DFT results

When a neutral Cd interstitial in Cd2OS (space group Pnma) (32-atom cell) is calculated with r2SCAN meta-GGA, the largest shift of a host atom is 2.450 Å.
We ran HSE06 hybrid DFT on ordered Sn0.25Ge0.75O2 (space group C2, monoclinic) and found that its calculated widest gap near the Fermi level is 4.630 eV and its calculated gap between filled and empty levels is 4.630 eV.
We ran r2SCAN meta-GGA on the GaInCu2Se2Te2 (100) surface (space group C2, monoclinic) (slab thickness = 11.8 Å) and found that its electron affinity is 3.79 eV.
We ran DFT-LDA on Mo3WP6SbAs (space group Cm, monoclinic) (remark: doubtful: it includes the strain energy of another functional's geometry) and found that its formation energy is -0.44 eV/atom.
When the Sn6Cu5Au (11-20) surface (space group P-31m, trigonal) (slab thickness = 3.6 Å) is calculated with r2SCAN meta-GGA, the work function is 4.43 eV.
We ran r2SCAN meta-GGA on AgPt12Mg3 (space group P4/mmm, tetragonal) and found that its lattice constant a is 3.936 Å and its lattice constant c is 15.77 Å.
When B substituting for C (site 1 of 2) in GeSiC (space group Cm, monoclinic) (1-in-12 replacement) is calculated with SevenNet-0 (machine-learned potential) (remark: doubtful: it relaxed to a cell whose proportions differ from the given one's by over 8%), the substitution energy is -1.00 eV.
When Al substituting for Mo in MoAs2 (space group C2/m) (1 in 12) is calculated with MACE-MPA-0 (machine-learned potential), the substitution energy is 1.48 eV.
When a neutral Nb-site vacancy in CuNbSe2 (space group P6_3mc, hexagonal) (32-atom supercell) is calculated with r2SCAN meta-GGA, the mean outward shift of the defect site's first shell of neighbours is -0.041 Å and the largest shift of a host atom is 0.329 Å.
We ran HSE06 hybrid DFT on a neutral Y antisite on the Zn site in Zn2Y3Si4 (space group C2/m, monoclinic) (vs. pure elements, 27 atoms/cell) (remark: doubtful: it includes the strain energy of another functional's geometry) and found that its formation energy is 3.44 eV.
When Ta substituting for vanadium in VCsN2 (space group Fd-3m, cubic) (1-in-8 replacement) is calculated with GGA-PBEsol, the substitution energy is -0.26 eV.
We ran r2SCAN+SOC on the PtV3N (100) surface (space group C2/m, monoclinic) (slab thickness = 13.2 Å) and found that its work function is 4.91 eV.